an N dangling bond (backed by two Si) with Se in place of the N near the interface of nitrided SiO2 on Si(110), 0.2 Å into the Si from interface 2 by HSE06 hybrid DFT (remark: one site in one model) -> net spin moment (charge state 0) 0.00 μB, length of the Se atom's shortest bond, to Si (charge state 0) 2.215 Å, intrinsic atomic orbital (IAO) charge of the Se atom (charge state 0) -0.30 e
vacancy on the Si site with added H near the Si2N2O/Si(001) interface, located in Si, interface 1 at a distance of 3.5 Å by HSE06 hybrid DFT (remark: one site in one model) -> net spin moment (charge state +1) 0.00 μB, length of the H atom's shortest bond, to Si (charge state +1) 1.495 Å, intrinsic atomic orbital (IAO) charge of the H atom (charge state +1) -0.08 e
O vacancy with added H and F near the interface of monoclinic HfO2(001) on amorphous SiO2, 0.7 Å from interface 1, on the monoclinic HfO2 side by HSE06 hybrid DFT (remark: one site in one model) -> net spin moment (charge state +2) 0.00 μB
extra oxygen atom in an interstitial position near the boundary between HfO2 (amorphous) and MoS2 (monolayer), 0.1 Å into the monolayer MoS2 from interface 1, bonded to 1 S at charge 0, bonded to 1 H + 1 Hf at charge -2 by HSE06+D3(BJ) (remark: one site in one model; the defect moves or rebonds away from this site) -> net spin moment (charge state -2) 0.00 μB, length of the O atom's shortest bond, to H (charge state -2) 0.983 Å, intrinsic atomic orbital (IAO) charge of the O atom (charge state -2) -0.83 e
oxygen vacancy near the interface between amorphous Al2O3 and SnO(001), within a-Al2O3, 3.8 Å beyond interface 2, first shell of 3 Al by HSE06+D3(BJ) (remark: one site in one model) -> net spin moment (charge state 0) 0.00 μB, shortest distance across the vacancy, Al-Al (charge state 0) 2.75 Å
P on Si's site near the interface of Si4O5N2 on Si(001), 1.6 Å into the amorphous Si4O5N2 from interface 2, at a site bonded to 1 N + 3 O by HSE06 hybrid DFT (remark: one site in one model) -> net spin moment (charge state -1) 0.00 μB, length of the P atom's shortest bond, to O (charge state -1) 1.628 Å, intrinsic atomic orbital (IAO) charge of the P atom (charge state -1) 1.19 e
interstitial C near the interface of nitrided SiO2 on the polar faces of 4H-SiC, 1.2 Å into the amorphous SiO2 from interface 1, the Si face, (0001), of 4H-SiC against nitrided SiO2, bonded to 1 C + 1 H at charge +2, bonded to 1 C + 1 H + 2 Si at charge -2 by HSE06 hybrid DFT (remark: one site in one model; the defect moves or rebonds away from this site) -> net spin moment (charge state -2) 0.00 μB, length of the C atom's shortest bond, to H (charge state -2) 1.080 Å, intrinsic atomic orbital (IAO) charge of the C atom (charge state -2) -0.68 e
Mo_Al near the a-Al2O3/monolayer MoS2 interface, within a-Al2O3, 2.0 Å beyond interface 1, first shell of 4 O by HSE06+D3(BJ) (remark: one site in one model; the defect moves or rebonds away from this site) -> net spin moment (charge state +3) 0.00 μB, length of the Mo atom's shortest bond, to O (charge state +3) 1.672 Å, intrinsic atomic orbital (IAO) charge of the Mo atom (charge state +3) 1.91 e
atomic fluorine adsorbed on suspended monolayer 2H-WS2 subjected to 4% equibiaxial tension by HSE06 hybrid DFT (remark: such sites, shapes and spins missed their lab check) -> net spin moment (charge +1) 0.0 μB, distance from the F atom to its nearest neighbour, S (charge +1) 1.58 Å, height of the F atom above the sheet's outer atomic plane (charge +1) 1.37 Å, Bader charge of the F atom (charge +1) -0.68 e, net spin moment (charge 0) 1 μB, distance from the F atom to its nearest neighbour, S (charge 0) 1.84 Å
As-site vacancy near the interface of Al2O3 atop As-terminated In0.5Ga0.5As(001), depth 9.7 Å into In0.5Ga0.5As from interface 1 (top As-terminated In0.5Ga0.5As(001)/Al2O3 interface), bonded to 2 Ga and 2 In by HSE06 hybrid DFT (remark: one site in one model) -> net spin moment (charge state 0) 1 μB, shortest distance across the vacancy, In-In (charge state 0) 3.02 Å, largest Hirshfeld spin of one atom, on Ga (charge state 0) 0.32 μB
interstitial oxygen near the interface between amorphous HfO2 and the underlying amorphous InGa3Zn2O8, at a depth of 3.4 Å in amorphous HfO2 from interface 2, bonded to 2 Hf + 1 O for q = +2 and to 3 Hf for q = -2 by HSE06 hybrid DFT (remark: one site in one model) -> net spin moment (charge state 0) 0.00 μB, length of the O atom's shortest bond, to O (charge state 0) 1.458 Å, intrinsic atomic orbital (IAO) charge of the O atom (charge state 0) -0.42 e
substitutional Se replacing the dangling-bond N of the Ga3 back-bonded site near the Al2SiO5–GaN(0001) interface, 1.2 Å into the GaN from its (000-1) nitrogen-face interface with Al2SiO5 (interface 2) by HSE06 hybrid DFT (remark: one site in one model) -> net spin moment (charge state +1) 1 μB, length of the Se atom's shortest bond, to Ga (charge state +1) 2.322 Å, intrinsic atomic orbital (IAO) charge of the Se atom (charge state +1) -0.01 e, largest Hirshfeld spin of one atom, on N (charge state +1) 0.72 μB
silicon vacancy near the interface of pseudomorphic silicon on Si0.75Ge0.25(001), d_int = 7.6 Å in Si0.75Ge0.25 (interface #1), 1NN shell: 1 Ge, 3 Si by HSE06 hybrid DFT (remark: one site in one model) -> net spin moment (charge state -2) 0.00 μB, shortest distance across the vacancy, Si-Ge (charge state -2) 2.68 Å
added rhodium atom in amorphous SiOₓ at x = 1.5, charge state q = 0, lowest-energy site per supercell, averaged over supercells by r2SCAN meta-GGA (remark: the glass is a bond-switching model) -> net spin moment 1 μB
interstitially incorporated C close to where the Al2O3 film meets the 4H-SiC(0001) substrate, Al2O3/4H-SiC(000-1) C-face interface 2, 0.6 Å into the amorphous Al2O3, neighbours 1 C, 1 O at q = +2 and 1 Al, 1 C, 1 O at q = -4 by HSE06 hybrid DFT (remark: one site in one model) -> net spin moment (charge state -3) 1 μB, length of the C atom's shortest bond, to O (charge state -3) 1.283 Å, intrinsic atomic orbital (IAO) charge of the C atom (charge state -3) 0.10 e, largest Hirshfeld spin of one atom, on C (charge state -3) 0.51 μB
vacancy on the Ga site near the interface of SiO2 on both polar surfaces of GaN, 0.6-Å depth in GaN relative to interface 1, (0001) (Ga-polar) GaN face adjoining SiO2, bonded to 3 N plus 1 O atoms by HSE06 hybrid DFT (remark: one site in one model; the carrier is trapped on other atoms nearby) -> net spin moment (charge state 0) 1 μB, shortest distance across the vacancy, N-N (charge state 0) 1.09 Å, largest Hirshfeld spin of one atom, on Ga (charge state 0) 0.43 μB
near-interface oxygen vacancy in a-ZrO2/a-Al2O3, within a-Al2O3, 5.2 Å beyond interface 1, first shell of 3 Al by HSE06 hybrid DFT (remark: one site in one model) -> net spin moment (charge state +1) 1 μB, shortest distance across the vacancy, Al-Al (charge state +1) 3.12 Å, largest Hirshfeld spin of one atom, on Al (charge state +1) 0.32 μB
Hf on Zn's site near the interface of amorphous HfO2 on amorphous InGaZn4O7, 1.5 Å into the amorphous InGaZn4O7 from interface 1, at a site bonded to 4 O by HSE06 hybrid DFT (remark: one site in one model) -> net spin moment (charge state +2) 0.00 μB, length of the Hf atom's shortest bond, to O (charge state +2) 2.047 Å, intrinsic atomic orbital (IAO) charge of the Hf atom (charge state +2) 1.50 e
N dangling bond backed by two Ga and one Al, with the N replaced by O, near the Si3N4/polar Al0.25Ga0.75N interfaces, 1.0 Å into the Al0.25Ga0.75N from its (000-1) nitrogen-face interface with Si3N4 (interface 2) by HSE06 hybrid DFT (remark: one site in one model) -> net spin moment (charge state 0) 0.00 μB, length of the O atom's shortest bond, to Al (charge state 0) 1.816 Å, intrinsic atomic orbital (IAO) charge of the O atom (charge state 0) -0.79 e
single C atom on free-standing graphene, V6 vacancy (one missing hexagon), in its as-landed position by rev-vdW-DF2 on r2SCAN+rVV10 geometries -> net spin moment 1.96 μB, size of the largest atomic moment that opposes the main one (in its PAW sphere) 0.50 μB, size of the largest atomic moment (in its PAW sphere) 0.72 μB
Lu_Mo in free-standing monolayer 2H-MoS2 by HSE06 hybrid DFT (remark: may be a broken-symmetry spin state; such sites, shapes and spins missed their lab check) -> net spin moment (charge 0) 1 μB, net spin moment (charge -1) 0.0 μB
Ga on Si's site near the interface of Si3N4 on the polar faces of GaN, 2.6 Å into the amorphous Si3N4 from interface 1, the Ga face, (0001), of GaN against Si3N4, at a site bonded to 4 N by HSE06 hybrid DFT (remark: one site in one model; the defect moves or rebonds away from this site) -> net spin moment (charge state -1) 0.00 μB, length of the Ga atom's shortest bond, to N (charge state -1) 1.770 Å, intrinsic atomic orbital (IAO) charge of the Ga atom (charge state -1) 0.88 e
one Ge atom incorporated in the a-SiC:H network with 42% H, charge state q = +2, lowest-energy site per supercell, averaged over supercells by r2SCAN meta-GGA (remark: the glass is a bond-switching model; charge or spin leaves the guest in some cells) -> net spin moment 0.0 μB
an In vacancy with added 2 H near the interface of amorphous HfO2 on amorphous In2O3, 3.0 Å into the amorphous In2O3 from interface 1 by HSE06 hybrid DFT (remark: one site in one model) -> net spin moment (charge state +1) 0.00 μB
added magnesium atom in amorphous SiOₓ at x = 1.75, charge state q = +2, lowest-energy site per supercell, averaged over supercells by r2SCAN meta-GGA (remark: the glass is a bond-switching model) -> net spin moment 0.0 μB
Si vacancy near the interface of Hf0.5Zr0.5O2/SiO2 on Si (001), 1.7 Å inside the Si from Si/SiO2 interface 1 (top (001) face of Si), site with 4 bonds to Si by HSE06 hybrid DFT (remark: one site in one model) -> net spin moment (charge state -1) 1 μB, shortest distance across the vacancy, Si-Si (charge state -1) 3.25 Å, largest Hirshfeld spin of one atom, on Si (charge state -1) 0.28 μB
H atom in an interstitial position near the boundary between orthorhombic HfO2(100) and amorphous Al2O3, 1.5 Å into the orthorhombic HfO2 from interface 1, bonded to 1 Hf + 1 O at charge +1, bonded to 2 Hf at charge -1 by HSE06 hybrid DFT (remark: one site in one model) -> net spin moment (charge state +1) 0.00 μB, length of the H atom's shortest bond, to O (charge state +1) 1.008 Å, intrinsic atomic orbital (IAO) charge of the H atom (charge state +1) 0.35 e
single Ni atom adsorbed on the Se side of free-standing 2H Janus WSSe monolayer by HSE06 hybrid DFT (remark: such sites, shapes and spins missed their lab check) -> net spin moment (charge +1) 1 μB, distance from the Ni atom to its nearest neighbour, Se (charge +1) 2.34 Å, height of the Ni atom above the sheet's outer atomic plane (charge +1) 1.30 Å, Bader charge of the Ni atom (charge +1) 0.53 e, net spin moment (charge 0) 0.0 μB, distance from the Ni atom to its nearest neighbour, Se (charge 0) 2.20 Å
an adatom of Pt on free-standing monolayer 1T-ZrSe2 by HSE06 hybrid DFT (remark: the spin is unsure; such sites, shapes and spins missed their lab check) -> net spin moment (charge +2) 2 μB
N substituting for O, with H added, near the a-Al2O3/a-InGaZnO4 interface, in the amorphous Al2O3, 2.7 Å away from interface 1 by HSE06 hybrid DFT (remark: one site in one model; the passivant doesn't stay bonded at the defect) -> net spin moment (charge state +3) 1 μB, largest Hirshfeld spin of one atom, on N (charge state +3) 0.62 μB
V_O + S near the interface of a-Al2O3 on a-SiO2, in the amorphous Al2O3, 0.6 Å away from interface 1 by HSE06 hybrid DFT (remark: one site in one model; its depth differs with its charge) -> net spin moment (charge state +3) 1 μB, length of the S atom's shortest bond, to O (charge state +3) 1.603 Å, intrinsic atomic orbital (IAO) charge of the S atom (charge state +3) 0.60 e, largest Hirshfeld spin of one atom, on S (charge state +3) 0.68 μB
interstitial H near the interface of amorphous Al2O3 on ZnO(11-20), on the a-Al2O3 side, 1.8 Å from interface 1, bonds: 1 O at charge +1, 1 Al at charge -1 by HSE06 hybrid DFT (remark: one site in one model) -> net spin moment (charge state -1) 0.00 μB, length of the H atom's shortest bond, to Al (charge state -1) 1.801 Å, intrinsic atomic orbital (IAO) charge of the H atom (charge state -1) -0.29 e